DFT results

In2Al3GaAs4P2 (Cm)
functional: N12
computed band gap: 0.73 eV

Ca2TeF2 (Fmmm)
functional: DFT-HSE06
computed band gap: 2.27 eV